Calculated properties

BeZnTe2 (11-20) (P3m1), 4.1 Å thick film / PBEsol+D3(BJ) / IP: 5.83 eV
trirutile Li2GeF6 (1 0 1), 8.1 Å thick film / DFT (PBEsol) / IP: 8.89 eV
Lu2O3 (R-3c), (0001) surface, 4.9 Å film / DFT (PBEsol) / IP: 3.40 eV
SnBiSe3 (P21/m), (010) surface, 4.0 Å film / DFT (r2SCAN) / IP: 4.73 eV
Mg2Zn3Se4Te (R3m), (11-20) surface, 6.2 Å film / SOGGA / IP: 5.65 eV
In3Al2P3Sb2 (0 1 0) (Cm), 4.2 Å thick film / DFT (PBEsol) / IP: 5.32 eV
InAl4PSb4 (1 0 0) (I-4), 14.4 Å thick film / hybrid DFT (HSE06) / IP: 5.30 eV
CsI2Br (0 1 0) (Pnma), 13.1 Å thick film / DFT (PBEsol) / IP: 5.75 eV